Computed values

Crystal  Symmetry  System  Functional  Remark  Isotropic part of the ²⁹Si hyperfine tensor [MHz]  ²⁹Si anisotropic hyperfine parameter b (with A∥ = a + 2b) [MHz]
zinc-blende Si$_{0.5}$Ge$_{0.5}$  F-43m, cubic  Sn–vacancy complex (SnGe–VSi), an ordered alloy, charge -1, spin 1/2, about Cs symmetry, nucleus: Si with 4 Ge at 2.40 to 2.46 Å, 4.54 Å from the atom with the most spin  DD-PBE0 on HSE06 geometries  sensitive to the k-mesh; the isotropic part lacks core polarization  3.22  0.68
3C-CSi  -  Mn-for-Si substitution (MnSi), 3C polytype, charge -2, spin 5/2, about Td symmetry, nucleus: Si with 4 C at 1.82 to 1.90 Å, 3.08 Å from the atom with the most spin, mean of 12 alike  r2SCAN on HSE06 geometries  the isotropic part lacks core polarization  -5.40  -0.36
HfSiO4  I41/amd  F on O's site next to Si on Hf's site, charge +2, spin 1/2, about C1 symmetry, nucleus: Si with 4 O at 1.57 to 1.67 Å, 1.67 Å from the atom with the most spin  r2SCAN on HSE06 geometries  the isotropic part lacks core polarization  29.1  -0.44
diamond cubic Si  -  Au–Te complex (AuSi–TeSi), charge +1, spin 1, about C3v symmetry, nucleus: Si with 4 Si at 2.34 to 2.36 Å, 5.79 Å from the atom with the most spin, mean of 3 alike  PBEsol on HSE06 geometries  the ground state is unsure; the isotropic part lacks core polarization  -5.32  -1.51
sinoite (N$_{2}$OSi$_{2}$)  -  N–N complex (NO–NO), charge -1, spin 1/2, about Cs symmetry, nucleus: Si with 1 O at 1.62 Å and 3 N at 1.72 to 1.73 Å, 3.14 Å from the atom with the most spin, mean of 2 alike  r2SCAN on HSE06 geometries  this charge is never the stable one; the isotropic part lacks core polarization  1.48  -0.40
beta-N$_{4}$Si$_{3}$  -  C–Si complex (CN–SiN), charge -1, spin 1/2, on the N site with 3 Si at a mean 1.73 Å and the N site with 3 Si at a mean 1.73 Å, about C1 symmetry, nucleus: Si with 3 N at 1.74 to 1.79 Å and 1 C at 1.86 Å, 2.79 Å from the atom with the most spin  HSE06 hybrid DFT  this charge is never the stable one; the isotropic part lacks core polarization  -13.1  -4.74
α-quartz SiO2  P3221  Zr on Si's site next to interstitial O, charge -1, spin 1/2, about C1 symmetry, nucleus: Si with 5 O at 1.66 to 1.79 Å, 1.79 Å from the atom with the most spin  DD-PBE0 on HSE06 geometries  the isotropic part lacks core polarization  51.0  -1.47
zircon-type O$_{4}$SiZr  -  Al–N complex (AlSi–NO), charge +3, spin 1/2, about C1 symmetry, nucleus: Si with 4 O at 1.62 to 1.64 Å, 3.04 Å from the atom with the most spin  DD-PBE0 on HSE06 geometries  the isotropic part lacks core polarization  0.02  -0.47
hexagonal La$_{2}$O$_{3}$  P-3m1, trigonal  F–Si complex (FO–SiLa), charge +1, spin 1/2, on the O site with 6 La at a mean 2.73 Å, about C1 symmetry, nucleus: Si with 4 O at 1.65 to 1.68 Å, part of the defect, 3.97 Å from the atom with the most spin  HSE06 hybrid DFT  this charge is never the stable one; the cell is far too small for this state; the isotropic part lacks core polarization  -15.4  -0.33